Calculated properties

SnIn₂CaTe₄ (space group P2/m) / r2SCAN+rVV10 / avg. Bader vol. (Ca): 14.7 Å3 / avg. Bader vol. (In): 23.3 Å3 / avg. Bader vol. (Sn): 25.8 Å3 / avg. Bader vol. (Te): 40.2 Å3
Y2MgCo5B2 (space group P4/mbm) / r2SCAN / avg. Bader vol. (Y): 13.4 Å3 / avg. Bader vol. (Mg): 5.8 Å3 / avg. Bader vol. (Co): 15.7 Å3 / avg. Bader vol. (B): 9.0 Å3
BiYO₄ (space group P2₁/c) / r2SCAN / avg. Bader vol. (Y): 12.4 Å3 / avg. Bader vol. (Bi): 12.8 Å3 / avg. Bader vol. (O): 13.8 Å3
V6Ge5 (space group Ibam) / r2SCAN / avg. Bader vol. (V): 11.0 Å3 / avg. Bader vol. (Ge): 18.2 Å3
InFe₂O₄ (space group C2/m) / r2SCAN+U / avg. Bader vol. (Fe): 9.6 Å3 / avg. Bader vol. (In): 12.0 Å3 / avg. Bader vol. (O): 13.3 Å3
CoSiO₃ (space group Pbca) / r2SCAN+U / avg. Bader vol. (Co): 9.5 Å3 / avg. Bader vol. (Si): 2.8 Å3 / avg. Bader vol. (O): 13.6 Å3
ZnAuBa (space group P6₃/mmc) / r2SCAN / avg. Bader vol. (Ba): 28.0 Å3 / avg. Bader vol. (Au): 33.6 Å3 / avg. Bader vol. (Zn): 22.0 Å3
Sc2MgAu4Zn (space group R-3m) / r2SCAN / avg. Bader vol. (Sc): 10.4 Å3 / avg. Bader vol. (Mg): 5.7 Å3 / avg. Bader vol. (Au): 25.6 Å3 / avg. Bader vol. (Zn): 13.7 Å3
CdCu₄Ho (space group F-43m) / r2SCAN / avg. Bader vol. (Ho): 15.2 Å3 / avg. Bader vol. (Cu): 14.1 Å3 / avg. Bader vol. (Cd): 18.8 Å3
ZnEuSrTe₃ (space group Cmcm) / r2SCAN+rVV10 / avg. Bader vol. (Sr): 21.2 Å3 / avg. Bader vol. (Eu): 21.3 Å3 / avg. Bader vol. (Zn): 16.7 Å3 / avg. Bader vol. (Te): 45.3 Å3
Cd₂AgTlF₈ (space group Pmmm) / r2SCAN / avg. Bader vol. (Tl): 14.5 Å3 / avg. Bader vol. (Ag): 17.9 Å3 / avg. Bader vol. (Cd): 14.1 Å3 / avg. Bader vol. (F): 12.8 Å3
GaIBr (space group P1) / r2SCAN+rVV10 / avg. Bader vol. (Ga): 17.8 Å3 / avg. Bader vol. (I): 49.3 Å3 / avg. Bader vol. (Br): 40.7 Å3
C₆H₆KNaO₇ (space group P-1) / r2SCAN+rVV10 / avg. Bader vol. (K): 19.6 Å3 / avg. Bader vol. (Na): 8.3 Å3 / avg. Bader vol. (H): 4.9 Å3 / avg. Bader vol. (C): 5.9 Å3 / avg. Bader vol. (O): 16.9 Å3
TaVRh (space group P4mm) / r2SCAN / avg. Bader vol. (Ta): 15.2 Å3 / avg. Bader vol. (V): 11.5 Å3 / avg. Bader vol. (Rh): 18.1 Å3
CrCa₂O₄Cl (space group Pbcm) / r2SCAN+U / avg. Bader vol. (Ca): 12.2 Å3 / avg. Bader vol. (Cr): 7.5 Å3 / avg. Bader vol. (Cl): 29.7 Å3 / avg. Bader vol. (O): 14.9 Å3
CoAsP (space group P21/c) / r2SCAN / avg. Bader vol. (Co): 10.3 Å3 / avg. Bader vol. (As): 16.8 Å3 / avg. Bader vol. (P): 15.2 Å3
Yb₂RaF₈ (space group C2/m) / r2SCAN / avg. Bader vol. (Ra): 25.6 Å3 / avg. Bader vol. (Yb): 11.5 Å3 / avg. Bader vol. (F): 13.2 Å3
Ti₂N (space group R-3m) / r2SCAN / avg. Bader vol. (Ti): 12.9 Å3 / avg. Bader vol. (N): 11.6 Å3
Sr3Ir4Zn2 (space group C2/m) / r2SCAN / avg. Bader vol. (Sr): 20.0 Å3 / avg. Bader vol. (Ir): 26.7 Å3 / avg. Bader vol. (Zn): 18.9 Å3
C₁₆H₁₄N₄NiO₆S₄ (space group P-1) / r2SCAN+rVV10 / avg. Bader vol. (Ni): 13.0 Å3 / avg. Bader vol. (C): 8.8 Å3 / avg. Bader vol. (O): 17.3 Å3 / avg. Bader vol. (N): 15.0 Å3 / avg. Bader vol. (H): 4.0 Å3 / avg. Bader vol. (S): 25.6 Å3
Cr3N2 (space group C2/m) / r2SCAN / avg. Bader vol. (Cr): 9.5 Å3 / avg. Bader vol. (N): 9.9 Å3
Ga₁₁RhLa (space group C2/m) / r2SCAN / avg. Bader vol. (La): 23.5 Å3 / avg. Bader vol. (Rh): 18.8 Å3 / avg. Bader vol. (Ga): 17.5 Å3
HfTi4Nb2 (space group R-3m) / r2SCAN / avg. Bader vol. (Hf): 22.9 Å3 / avg. Bader vol. (Ti): 14.9 Å3 / avg. Bader vol. (Nb): 23.1 Å3
NaRbSiF₆ (space group P312) / r2SCAN / avg. Bader vol. (Rb): 27.3 Å3 / avg. Bader vol. (Na): 8.3 Å3 / avg. Bader vol. (Si): 2.3 Å3 / avg. Bader vol. (F): 16.1 Å3
RuNiCa₂Si₂ (space group P-4m2) / r2SCAN / avg. Bader vol. (Ca): 15.0 Å3 / avg. Bader vol. (Ni): 14.3 Å3 / avg. Bader vol. (Ru): 20.4 Å3 / avg. Bader vol. (Si): 24.5 Å3
CrMn2Fe (space group P4/mmm) / r2SCAN / avg. Bader vol. (Cr): 12.2 Å3 / avg. Bader vol. (Mn): 12.2 Å3 / avg. Bader vol. (Fe): 13.3 Å3
Mn₃ZrB₂ (space group P6/mmm) / r2SCAN / avg. Bader vol. (Zr): 13.7 Å3 / avg. Bader vol. (Mn): 11.3 Å3 / avg. Bader vol. (B): 10.3 Å3
BaTeO3 (space group P21/m) / r2SCAN / avg. Bader vol. (Ba): 24.6 Å3 / avg. Bader vol. (Te): 18.4 Å3 / avg. Bader vol. (O): 16.9 Å3
LiMgGaF6 (space group P42nm) / r2SCAN / avg. Bader vol. (Li): 2.9 Å3 / avg. Bader vol. (Mg): 4.5 Å3 / avg. Bader vol. (Ga): 6.5 Å3 / avg. Bader vol. (F): 13.4 Å3
AlGaSc₄O (space group Cmcm) / r2SCAN / avg. Bader vol. (Sc): 12.6 Å3 / avg. Bader vol. (Ga): 34.7 Å3 / avg. Bader vol. (Al): 35.7 Å3 / avg. Bader vol. (O): 11.8 Å3
TcAgTlBr₆ (space group P312) / r2SCAN+rVV10 / avg. Bader vol. (Tl): 32.0 Å3 / avg. Bader vol. (Ag): 20.3 Å3 / avg. Bader vol. (Tc): 14.0 Å3 / avg. Bader vol. (Br): 35.8 Å3
CsH₂AsO₄ (space group Fdd2) / r2SCAN / avg. Bader vol. (Cs): 37.5 Å3 / avg. Bader vol. (H): 1.3 Å3 / avg. Bader vol. (As): 8.4 Å3 / avg. Bader vol. (O): 18.8 Å3